crystal	case	theory	remark	result
pre-reaction complex of the gas-phase protolysis SiHCl3 + (CH3)2NNH2 → SiHCl2NHN(CH3)2 + HCl	S = 0	ωB97X-D3(BJ)	-	entropy change from the isolated reactants at 298 K and 1 bar -173.4 J/(mol K); Hirshfeld charge of the first reactant fragment -0.17 e
entrance-channel complex of the gas-phase SiCl(CH3)3 + AlH3 → SiH(CH3)3 + AlH2Cl exchange reaction	S = 0	ωB97X-D3(BJ)	-	entropy change from the isolated reactants at 298 K and 1 bar -125.1 J/(mol K); Hirshfeld charge of the first reactant fragment 0.27 e
prereactive complex in the gas-phase abstraction reaction of Cl atoms with In(CH3)3 forming In(CH2)(CH3)2 and HCl	calculated as a doublet	ωB97X-D3(BJ)	-	entropy change from the isolated reactants at 298 K and 1 bar -93.6 J/(mol K); r(In–Cl) for the extra bond linking the two reactants 2.37 Å; In-Cl MBO (additional reactant–reactant bond) 0.90; Hirshfeld charge of the first reactant fragment 0.35 e; net spin population on the first reactant fragment 0.98
reactant-side complex (C6H5NH2 + Si(OCH3)(OSiH3)3 → Si(OH)(OSiH3)3 + C6H5NHCH3, gas phase)	singlet; second reactant: a molecular model of a methoxy group; surface modeled: silica	ωB97X-D3(BJ)	-	entropy change from the isolated reactants at 298 K and 1 bar -194.5 J/(mol K); Hirshfeld charge of the first reactant fragment 0.03 e
pre-reaction complex of the gas-phase protolysis RuF5 + N2H4 → Ru(NH2NH)F4 + HF	2S + 1 = 4	ωB97X-D3(BJ)	spin-contaminated	entropy change from the isolated reactants at 298 K and 1 bar -130.9 J/(mol K); Hirshfeld charge of the first reactant fragment -0.58 e; net spin population on the first reactant fragment 3.99
product complex of the gas-phase reaction Hf(N(CH3)2)3Cp + SiH3NHSiH3 → Hf(N(SiH3)2)(N(CH3)2)2Cp + HN(CH3)2	singlet; second reactant: a molecular model of an imide bridge; surface modeled: silicon nitride	ωB97X-D3(BJ)	-	entropy change from the isolated reactants at 298 K and 1 bar -234.5 J/(mol K); r(Hf–Si) for the extra bond linking the two reactants 3.29 Å; Hf-Si MBO (additional reactant–reactant bond) 0.14; Hirshfeld charge of the first reactant fragment 0.29 e
the reactant complex of the gas-phase reaction HN(CH3)2 + SiF(OSiH3)3 → HF + Si(OSiH3)3(N(CH3)2)	singlet; second reactant: a molecular model of a fluoride; surface modeled: silica	ωB97X-D3(BJ)	-	entropy change from the isolated reactants at 298 K and 1 bar -201.0 J/(mol K); Hirshfeld charge of the first reactant fragment 0.31 e
intermediate (IM) formed from RhCl(CO)2 and SiF2 en route to the insertion product Rh(SiClF2)(CO)2 in the gas phase	singlet spin state, old bonds retained alongside the new	ωB97X-D3(BJ)	-	entropy change from the isolated reactants at 298 K and 1 bar -174.9 J/(mol K); Hirshfeld charge of the first reactant fragment 0.01 e